Computed values

PET-OMat-S (machine-learned potential) gives Ti₄HfC₂N₃ [Imm2, no. 44] ((001)-plane biaxial strain: +2%) an atomic volume of 11 Å^3/atom.
GGA-PBE gives Sn₂Ni₃Au₂ [C2/m, no. 12] (uniaxial strain ε = -1.5% along [001]) an atomic volume of 17 Å^3/atom.